Calculated properties

## SnGeO4 (space group P21/c), (001) facet, film thickness 7.4 Å
PBEsol results
mean NN distance: 1.884 angstrom
distance between the top and bottom atomic planes of the slab: 6.785 angstrom
shortest interatomic distance: 1.796 angstrom

## Y5Ru2 (space group C2/c), (001) facet, film thickness 7.1 Å
PBEsol results
mean NN distance: 2.656 angstrom
distance between the top and bottom atomic planes of the slab: 5.866 angstrom
shortest interatomic distance: 2.558 angstrom